Computed values

A nanosheet of rhombohedral In₂Te₃ (R3̄m) (1-layer-thick film) was studied in PBE+D4, where its work function equals 5.3 eV.
The (101̄0) surface plane of trigonal PtCu₅ (P3̄m1) (4.5 Å slab) was studied in DFT (PBEsol), where its work function equals 4.8 eV.
The (010) surface of TaWGeSi3 (Amm2) (6.9 Å film) was studied in DFT (PBEsol), where its work function equals 4.4 eV.
A (100) film of NiGe (about 8 Å thick, with Al for the outermost Ge) was studied in DFT-LDA, where its work function equals 4.4 eV.
The (101̄0) surface plane of hexagonal ZrNiAl (P6̄2m) (11.9 Å slab) was studied in DFT-LDA, where its work function equals 3.5 eV.
Within rev-vdW-DF2, a nanosheet of monoclinic GeTe₃S (Cm) (2-layer) (remark: doubtful) is found to have a work function of 5.2 eV.
The (010) surface plane of orthorhombic ZrTiSi₄ (Amm2) (7.2 Å slab) was studied in DFT (PBEsol), where its work function equals 4.4 eV.
A nanosheet of orthorhombic LuLaTe₆ (Amm2) (2-layer) was studied in PBE+D3(BJ) (remark: doubtful), where its work function equals 4.8 eV.
Within DFT-LDA, the (001) surface plane of cubic Ta₄InTe₄Se₄ (F4̄3m) (16.8 Å slab) is found to have a work function of 4.9 eV.
Within DFT-LDA, the (11-20) surface of silver subfluoride (Ag2F) (P-3m1) (7.4 Å film) is found to have a work function of 4.8 eV.
Within DFT-LDA, the (100) surface plane of B27 TiSi (6.5 Å slab) is found to have a work function of 3.3 eV.
The (110) surface plane of tetragonal NbRu₂Al (P4/mmm) (6.5 Å slab) was studied in MS2, where its work function equals 4.7 eV.
Within DFT (PBEsol), a nanosheet of Nb₃SnSe₈ is found to have a work function of 5.1 eV.
The (100) surface plane of monoclinic Ni₂GeSi (P2₁) (9.2 Å slab) was studied in DFT (PBEsol), where its work function equals 4.7 eV.
Within DFT (PBE), the (100) surface plane of orthorhombic ZrNiSi₂ (Pmn2₁) (5.8 Å slab) is found to have a work function of 4.1 eV.
Within r2SCAN meta-GGA, the (001) surface of HfZr2N3 (I4/mmm) (6.9 Å film) is found to have a work function of 2.0 eV.
Within DFT (PBE), the (101̄0) surface plane of NiAs-type CrSb (13.9 Å slab) is found to have a work function of 4.8 eV.
The (11-20) surface of Y4AgHg2In (R-3m) (5.2 Å film) was studied in r2SCAN+rVV10, where its work function equals 3.6 eV.
The (100) surface of Te (Cmmm) (4.5 Å film) was studied in DFT-LDA, where its work function equals 4.5 eV. In experiments on Te (P3121), the work function is 4.7 eV (contact potential).
A sheet of C was studied in PBE+D3(BJ), where its work function equals 4.3 eV.
The (100) surface plane of tetragonal GaBi (P4/nmm) (7.0 Å slab) was studied in MS2, where its work function equals 4.3 eV.
A nanosheet of hexagonal WAsBr (P6₃mc) (3-layer) was studied in r2SCAN+rVV10 (remark: doubtful), where its work function equals 6.1 eV.
The (010) surface plane of orthorhombic Ta₃B₄ (Immm) (8.2 Å slab) was studied in r2SCAN meta-GGA, where its work function equals 4.7 eV.
Within r2SCAN+D3(BJ), the (112̄0) surface plane of delta′-NbN (P6₃/mmc) (7.5 Å slab) is found to have a work function of 3.9 eV. Measurements on NbN (phase not stated) find a work function of 3.92 eV.